| Crystal | Space group | Functional | Remark | Magnetization M [μ_B/atom] |
|---|---|---|---|---|
| CoSr2O3F | No. 2 | r2SCAN meta-GGA | - | 0.00 |
| Pd3Li13 | No. 123 | r2SCAN meta-GGA | - | 0.00 |
| Rb2SrPtO4 | P2/c | r2SCAN meta-GGA | - | 0.00 |
| Ni2K6O7 | No. 2 | r2SCAN meta-GGA | - | 0.00 |
| Fe3Ta | No. 156 | r2SCAN meta-GGA | - | 1.68 |
| Ir4Mn4H | No. 123 | r2SCAN meta-GGA | - | 0.00 |
| RbBi2IF6 | P-3m1 | r2SCAN+rVV10 | - | 0.00 |
| Mn3Ni2Al | P4/mmm | r2SCAN meta-GGA | the magnetic order is undecided | 2.18 |
| zinc indium telluride | No. 227 | HSE06+D3 | - | 0.00 |
| VCs3Te4 | No. 217 | r2SCAN meta-GGA | - | 0.00 |
| FeMnF5 | No. 85 | r2SCAN+U | - | 0.00 |
| Sm2BaTe4 | No. 62 | r2SCAN+rVV10 | 4f moments left out | 0.00 |
| HgAgRbTe2 | No. 119 | r2SCAN meta-GGA | - | 0.00 |
| P3O4F5 | No. 36 | r2SCAN+D4 | - | 0.00 |
| AgK3O | No. 221 | r2SCAN+rVV10 | - | 0.00 |
| ThCO6Te | No. 14 | r2SCAN meta-GGA | - | 0.00 |
| BaNaAs | No. 189 | r2SCAN meta-GGA | - | 0.00 |
| MgLi2O2 | No. 43 | r2SCAN meta-GGA | - | 0.00 |
| Li2Mn2OSe2 | I4/mmm | r2SCAN+rVV10 | - | 0.00 |
| CoMg2O4 | No. 227 | r2SCAN+U | - | 0.00 |
| Cs3CoO6 | No. 12 | r2SCAN+U | - | 0.00 |
| Pb2BaF6 | No. 174 | PBE0 | - | 0.00 |
| NaMoBr4 | I41md | r2SCAN meta-GGA | - | 0.00 |
| Co2SrH7 | No. 65 | r2SCAN meta-GGA | - | 0.00 |